| Compound | Symmetry | System | Method | Remark | Result |
|---|---|---|---|---|---|
| tetragonal BaRuRhP2 | I-4m2, No. 119 | - | GGA-PBEsol | - | density of states within about 0.2 eV of the Fermi energy 0.391 states/eV per atom; arithmetic mean of the Voigt and Reuss shear moduli 56.32 GPa; Hill Young's modulus E_H 142.4 GPa; c11 225.6 GPa; c12 90.54 GPa; c13 53.22 GPa |
| monoclinic LaAg5Zn7(100) | C2, No. 5 | 4.6-Å-thick slab | r²SCAN | - | density of states within about 0.2 eV of the Fermi energy 0.522 states/eV per atom |
| NaCl-type ErS | - | - | r²SCAN | not the ground state | density of states within about 0.2 eV of the Fermi energy 3.398 states/eV per atom; Fermi-surface average of v_F 0.727 10⁵ m/s; spin polarization near E_F -93.11 %; maximum spin magnetic moment on a single atom 2.461 Bohr magnetons |
| orthorhombic Sn2SbSe4(100) | Fdd2, No. 43 | 10.4-Å-thick slab | r²SCAN | - | density of states within about 0.2 eV of the Fermi energy 0.242 states/eV per atom |
| tetragonal SrAu4ZnIn | I-4m2, No. 119 | - | DFT-LDA | - | density of states within about 0.2 eV of the Fermi energy 0.365 states/eV per atom |
| tetragonal Fe5Pt2Pd2Ni(110) | P4mm, No. 99 | 3.7-Å-thick slab | HSE | - | density of states within about 0.2 eV of the Fermi energy 0.311 states/eV per atom; spin polarization near E_F -34.40 %; maximum spin magnetic moment on a single atom 3.563 Bohr magnetons |
| monoclinic Rh3Pt7(100) | C2/m, No. 12 | 13.7-Å-thick slab | r²SCAN+SOC | - | density of states within about 0.2 eV of the Fermi energy 1.621 states/eV per atom |
| monoclinic Pt5Sn(100) | C2/m, No. 12 | 4.2-Å-thick slab | GGA-PBEsol | - | density of states within about 0.2 eV of the Fermi energy 1.479 states/eV per atom |
| orthorhombic Pt2Cu(001) | Cmcm, No. 63 | 5.8-Å-thick slab | r²SCAN | - | density of states within about 0.2 eV of the Fermi energy 1.125 states/eV per atom |
| Pt3Ni4 | Immm | - | BEEF-vdW | - | density of states within about 0.2 eV of the Fermi energy 1.358 states/eV per atom; spin polarization near E_F -65.09 %; maximum spin magnetic moment on a single atom 0.736 Bohr magnetons |
| tetragonal ScAlGe(100) | P4/nmm, No. 129 | 11.6-Å-thick slab | DFT-LDA | - | density of states within about 0.2 eV of the Fermi energy 0.567 states/eV per atom |
| Ti5Sb3 | - | film with its surfaces parallel to the (101) planes, t ≈ 7 Å, outermost Ti atoms replaced with Hf | HSE | - | density of states within about 0.2 eV of the Fermi energy 0.466 states/eV per atom |
| rhombohedral In3Se4 | R-3m, No. 166 | 2D sheet, number of layers: 1 | r²SCAN+D3(BJ) | - | density of states within about 0.2 eV of the Fermi energy 0.163 states/eV per atom |
| orthorhombic TaNb2Mo3 | Amm2, No. 38 | - | GGA-PBEsol | - | density of states within about 0.2 eV of the Fermi energy 0.632 states/eV per atom; arithmetic mean of the Voigt and Reuss shear moduli 88.35 GPa; Hill Young's modulus E_H 235.6 GPa; Poisson's ratio (Voigt–Reuss–Hill average) 0.333; speed of sound (longitudinal, polycrystalline) 5.640 km s⁻¹; speed of sound (shear waves, polycrystal) 2.821 km s⁻¹ |
| tetragonal VMo4Ir5 | P4/mmm, No. 123 | - | r²SCAN+SOC | - | density of states within about 0.2 eV of the Fermi energy 0.667 states/eV per atom |
| monoclinic CrP4(001) | C2/c, No. 15 | 5.3-Å-thick slab | vdW-DF2 | - | density of states within about 0.2 eV of the Fermi energy 0.618 states/eV per atom |